Computed values

AM05 gives L12 TiPd3 a mean density of states in a window of roughly ±0.2 eV centred on E_F of 0.612 states/eV per atom and a mean carrier speed at the Fermi energy of 1.958 10⁵ m/s.